Calculated properties

When a Ga atom (with a share of the trapped electrons; neighbours O at 1.89, 1.93 and 1.98 Å; nearest metal Ga at 2.54 Å; 1.55 Å from the defect) at an O vacancy (charge 0; the missing O was bonded to 2 Ga and 1 Zn; nearest metals Ga at 1.5 Å, Ga at 1.7 Å, Zn at 2.5 Å, Ga at 3.5 Å and Ga at 3.8 Å) in amorphous ternary oxide containing gallium and zinc in a mole ratio of 1 to 1 is calculated with HSE06 on r2SCAN geometries (remark: such values missed their lab check; a learned potential made the glass), the ⁷¹Ga quadrupolar coupling constant C_Q is 27.1 MHz and the η (EFG) is 0.76. We ran LAK on r2SCAN geometries on a Ga atom (bonded to 5 O at 1.85 to 2.00 Å) in amorphous ternary oxide containing indium and gallium in a mole ratio of 1 to 5 (defect-free, quenched sample 8) (remark: such values missed their lab check; a learned potential made the glass) and found that its ⁷¹Ga quadrupolar coupling constant C_Q is 12.4 MHz. When a Ga atom (bonded to 4 O; 3.62 Å from the defect) at an O vacancy with one H 2.2 Å away (charge -1; as H on metal; the missing O was bonded to 2 In and 1 Zn; the metals nearest to the vacant site are Zn at 1.7 Å, In at 2.0 Å, In at 2.4 Å, Zn at 2.9 Å and Ga at 3.5 Å) in amorphous In-Ga-Zn oxide (In:Ga:Zn = 2:1:2) is calculated with HSE06 on r2SCAN geometries (remark: such values missed their lab check; a learned potential made the glass; metals trap two of the electrons, and in HSE06 such forms are almost never as stable as charge +1), the ⁷¹Ga quadrupolar coupling constant C_Q is -18.9 MHz. We ran HSE06 on r2SCAN geometries on a Ga atom (bonded to 4 O; 3.53 Å from the defect) at interstitial H (charge -1; as H on metal; nearest metals Zn at 1.7 Å, Ga at 1.7 Å, Ga at 2.6 Å, Ga at 2.6 Å and Ga at 3.3 Å) in amorphous Ga-Zn oxide (Ga:Zn = 5:1) (remark: such values missed their lab check; a learned potential made the glass; usually not the lowest form at this charge) and found that its ⁷¹Ga quadrupolar coupling constant C_Q is 15.8 MHz. When a Ga atom (bonded to 5 O; 3.97 Å from the defect) at an O vacancy (charge 0; the missing O was bonded to 1 In and 2 Ga; nearest metals Ga at 1.5 Å, Ga at 1.6 Å, In at 2.3 Å, Zn at 2.9 Å and Zn at 2.9 Å) in amorphous InGaZnO_x (In/Ga/Zn molar ratio 1/2/1) is calculated with LAK on r2SCAN geometries (remark: such values missed their lab check; a learned potential made the glass), the ⁷¹Ga quadrupolar coupling constant C_Q is 10.5 MHz. When a Ga atom (bonded to 4 O; 2.96 Å from the defect) at an O vacancy (charge +2; the missing O was bonded to 3 Ga; nearest metals Ga at 1.9 Å, Ga at 2.2 Å, Ga at 2.9 Å, Ga at 3.0 Å and Ga at 3.2 Å) in amorphous Ga2O3 is calculated with HSE06 on r2SCAN geometries (remark: such values missed their lab check; a learned potential made the glass; includes a lasting rearrangement of the glass), the ⁷¹Ga quadrupolar coupling constant C_Q is 19.7 MHz. When a Ga atom (bonded to 4 O; 3.38 Å from the defect) at an O vacancy with one H 2.2 Å away (charge -1; as H on metal; the missing O was bonded to 1 Ga and 2 Zn; the metals nearest to the vacant site are In at 1.6 Å, In at 1.8 Å, Ga at 2.5 Å, Zn at 2.6 Å and Zn at 3.2 Å) in amorphous In-Ga-Zn oxide (In:Ga:Zn = 2:1:3) is calculated with HSE06 on r2SCAN geometries (remark: such values missed their lab check; a learned potential made the glass; the structure isn't a minimum in HSE06; metals trap two of the electrons, and in HSE06 such forms are almost never as stable as charge +1; includes a lasting rearrangement of the glass), the ⁷¹Ga quadrupolar coupling constant C_Q is 7.8 MHz. We ran DFT (r2SCAN) on a Ga atom (bonded to 4 O; 3.47 Å from the defect) at an O vacancy holding one H (charge +1; as H on metal; the missing O was bonded to 3 Ga; nearest metals Ga at 1.6 Å, Ga at 2.2 Å, Ga at 2.7 Å, Zn at 3.2 Å and Ga at 3.5 Å) in amorphous ternary oxide containing gallium and zinc in a mole ratio of 2 to 1 (remark: such values missed their lab check; a learned potential made the glass) and found that its ⁷¹Ga quadrupolar coupling constant C_Q is 29.7 MHz and its η (EFG) is 0.47. We ran HSE06 on r2SCAN geometries on a Ga atom (bonded to 4 O; 2.79 Å from the defect) at an O vacancy with one H 4.2 Å away (charge -1; as H on metal; the missing O was bonded to 2 In and 1 Zn; the metals nearest to the vacant site are In at 1.6 Å, In at 1.8 Å, Zn at 2.2 Å, Zn at 2.6 Å and In at 3.4 Å) in amorphous InGaZnO4 of low density (5.24 g/cm³) (remark: such values missed their lab check; a learned potential made the glass; metals trap two of the electrons, and in HSE06 such forms are almost never as stable as charge +1) and found that its ⁷¹Ga quadrupolar coupling constant C_Q is 21.1 MHz. When a Ga atom (bonded to 4 O; 3.24 Å from the defect) at interstitial H (charge +1; as a hydroxyl; nearest metals In at 2.5 Å, Zn at 2.5 Å, Zn at 2.8 Å, In at 2.9 Å and In at 3.0 Å) in amorphous InGaZnO_x (In/Ga/Zn molar ratio 3/2/1) is calculated with LAK on r2SCAN geometries (remark: such values missed their lab check; a learned potential made the glass), the ⁷¹Ga quadrupolar coupling constant C_Q is 13.2 MHz. When a Ga atom (bonded to 5 O; 3.81 Å from the defect) at an O vacancy holding one H (charge +1; as H on metal; the missing O was bonded to 4 In; nearest metals In at 2.0 Å, In at 2.2 Å, In at 2.3 Å, In at 2.6 Å and In at 3.6 Å) in amorphous In-Ga oxide (In:Ga = 2:1) is calculated with LAK on r2SCAN geometries (remark: such values missed their lab check; a learned potential made the glass; the sign means little, as η is near 1), the ⁷¹Ga quadrupolar coupling constant C_Q is -7.1 MHz. When a Ga atom (bonded to 4 O at 1.82 to 1.86 Å) (the higher in coupling of 2 such) in amorphous InGaZnO_x (In/Ga/Zn molar ratio 1/4/1) (defect-free, quenched sample 7) is calculated with LAK on r2SCAN geometries (remark: such values missed their lab check; a learned potential made the glass), the ⁷¹Ga quadrupolar coupling constant C_Q is 9.4 MHz. When a Ga atom (bonded to 5 O; 3.46 Å from the defect) at an O vacancy holding one H (charge +1; as H on metal; the missing O was bonded to 1 In, 1 Ga and 2 Zn; nearest metals Zn at 1.9 Å, Zn at 2.0 Å, Ga at 2.4 Å, In at 2.4 Å and Zn at 2.9 Å) in amorphous InGaZnO_x (In/Ga/Zn molar ratio 1/3/6) is calculated with HSE06 on r2SCAN geometries (remark: such values missed their lab check; a learned potential made the glass), the ⁷¹Ga quadrupolar coupling constant C_Q is -27.5 MHz. When a Ga atom (bonded to 4 O; 3.97 Å from the defect) at an O vacancy (charge 0; the missing O was bonded to 1 Ga and 2 Zn; nearest metals Zn at 1.3 Å, Ga at 1.6 Å, Zn at 2.2 Å, Zn at 3.4 Å and Ga at 3.4 Å) in amorphous ternary oxide containing gallium and zinc in a mole ratio of 1 to 2 is calculated with HSE06 on r2SCAN geometries (remark: such values missed their lab check; a learned potential made the glass), the ⁷¹Ga quadrupolar coupling constant C_Q is 11.8 MHz. We ran HSE06 on r2SCAN geometries on a Ga atom (bonded to 4 O; 2.47 Å from the defect) at interstitial H (charge -1; as a hydroxyl; nearest metals Ga at 2.4 Å, Ga at 2.4 Å, Ga at 2.5 Å, Ga at 2.7 Å and In at 2.9 Å) in amorphous ternary oxide containing indium and gallium in a mole ratio of 1 to 2 (remark: such values missed their lab check; a learned potential made the glass; metals trap two of the electrons, and in HSE06 such forms are almost never as stable as charge +1; includes a lasting rearrangement of the glass) and found that its ⁷¹Ga quadrupolar coupling constant C_Q is -11.6 MHz. When a Ga atom (bonded to 4 O at 1.83 to 1.91 Å) in amorphous In-Ga-Zn oxide (In:Ga:Zn = 1:3:2) (defect-free, quenched sample 6) is calculated with r2SCAN with semicore states (remark: such values missed their lab check; a learned potential made the glass), the ⁷¹Ga quadrupolar coupling constant C_Q is 22.3 MHz. When a Ga atom (bonded to 4 O; 3.18 Å from the defect) at interstitial H (charge +1; as a hydroxyl; nearest metals Zn at 2.4 Å, Zn at 2.5 Å, Zn at 2.7 Å, Zn at 2.8 Å and Ga at 3.1 Å) in amorphous In-Ga-Zn oxide (In:Ga:Zn = 3:1:2) is calculated with DFT (r2SCAN) (remark: such values missed their lab check; a learned potential made the glass), the ⁷¹Ga quadrupolar coupling constant C_Q is 22.7 MHz and the η (EFG) is 0.17. We ran r2SCAN with semicore states on a Ga atom (bonded to 4 O at 1.80 to 1.90 Å) in amorphous InGaZnO_x (In/Ga/Zn molar ratio 2/3/1) (defect-free, quenched sample 6) (remark: such values missed their lab check; a learned potential made the glass) and found that its ⁷¹Ga quadrupolar coupling constant C_Q is 29.4 MHz.